DFT results

Zn3GaAlSe6 [R3] by r²SCAN => per-atom electron population of the occupied Se(4p) states 4.8, centroid of the occupied Se 4p PDOS (E_VBM = 0) -2.44 eV
MgNiFeO(PO4)2 [Pnma] by r2SCAN+U => mh* along b 1.5 m_0, hole eff. mass (a direction) 13 m_0
K3Ca(CO3)(PO4) [P21/m] by r²SCAN => energy separation between the two highest valence bands 0.00 eV
Rb2LiCaCl5 [Cmc21] by r2SCAN+rVV10 => per-atom electron population of the occupied Rb(4p) states 6.0, centroid of the occupied Rb 4p PDOS (E_VBM = 0) -8.25 eV, per-atom electron population of the occupied Cl(3p) states 5.8, centroid of the occupied Cl 3p PDOS (E_VBM = 0) -1.06 eV
La2Co5Si4 [Fmmm] by r²SCAN => zz component of the La electric-field-gradient tensor in its principal axis system 20.5 ×10²¹ V/m², η of the EFG at La 0.33, magnitude of e²qQ/h at the La site 102 MHz, frequency of the uppermost La NQR line 21.6 MHz, zz component of the Si electric-field-gradient tensor in its principal axis system 3.27 ×10²¹ V/m², η of the EFG at Si 0.49
Na3TmSi2O7 [P63] by r²SCAN (remark: 4f levels left out) => calculated band gap Eg 4.64 eV
BiSc6O12 [R-3] by r²SCAN => 6s-projected local density of states at the Fermi level per eV per bismuth atom 0.004, 6p-projected local density of states at the Fermi level per eV per bismuth atom 0.008, 3d-projected local density of states at the Fermi level per eV per scandium atom 0.031, 2p-projected local density of states at the Fermi level per eV per oxygen atom 0.58
BaCuSn [C2/m] by r²SCAN => elastic tensor component C11 55.5 GPa, elastic tensor component C12 21.3 GPa, elastic tensor component C13 25.3 GPa, elastic tensor component C22 96.5 GPa, elastic tensor component C23 22.2 GPa, elastic tensor component C33 52.0 GPa